Simulation summary

Formula  Space group  Case  Method  Remark  Surface energy [J/m²]
Y6Te2S  P21/c  (13-1) surface  DFT-r2SCAN  -  0.93
(100)-oriented LiAgCl4 surface  C2/c  -  r2SCAN+rVV10  -  0.12
(10-10)-oriented KSnAs surface  P63mc  -  r2SCAN+rVV10  -  0.56
(100)-oriented KScGe2O6 surface  C2/c  -  DFT-r2SCAN  perhaps lowered by a distortion  0.93
(100)-oriented Er3Au3Sb4 surface  I-43d  -  r2SCAN+rVV10  -  1.29
(0001)-oriented Pr6OsO12 surface  R-3  -  DFT-r2SCAN  -  0.76
GaVO4 (gallium vanadate)  Cmcm  (112) slab  DFT-r2SCAN  -  0.58
(10-1)-oriented Th4SiBi3 surface  P2/c  -  r2SCAN+rVV10  -  0.87
(001)-oriented Ca6ZnMnO8 surface  P4/mmm  -  r2SCAN+U  -  0.72
(321)-oriented Ta5GaSn2 surface  I4/mcm  -  DFT-r2SCAN  -  1.98
ZrFe6Ge6  P6/mmm  (10-11) surface  DFT-r2SCAN  -  1.45
(311)-oriented Th6Cd23 surface  Fm-3m  -  DFT-r2SCAN  -  0.97